Calculated properties

| Formula | Symmetry | Theory | Mean electron mass [electron masses] |
|---|---|---|---|
| Tl3As5O9 | P31m | BLYP | 1.18 |